We ran r2SCAN on OsRbTeO$_6$ in P312, no. 149 and found that its V$_{zz}$ at the Os nucleus is 8.73 ×10²¹ V/m² and its EFG asymmetry parameter η at the Os site is 0.13.
When VCr$_4$CsSe$_8$ in P$\bar{1}$, no. 2 is calculated with r2SCAN, the V$_{zz}$ at the Cs nucleus is 9.10 ×10²¹ V/m², the EFG asymmetry parameter η at the Cs site is 0.47, the Cs NQCC (absolute value) is 0.755 MHz, the highest zero-field quadrupole resonance frequency of the Cs nuclei is 0.158 MHz, the V$_{zz}$ at the V nucleus is -6.36 ×10²¹ V/m² and the EFG asymmetry parameter η at the V site is 0.39.
When Pt$_2$Sr$_3$Ge$_2$ in Immm, no. 71 is calculated with r2SCAN, the V$_{zz}$ at the Pt nucleus is -21.3 ×10²¹ V/m², the EFG asymmetry parameter η at the Pt site is 0.61 and the EFG asymmetry parameter η at the Ge site is 0.37.
We ran r2SCAN+rVV10 on Rb3K2AuBi2 in R-3m and found that its V$_{zz}$ at the Au nucleus is -45.1 ×10²¹ V/m² and its EFG asymmetry parameter η at the Au site is 0.00.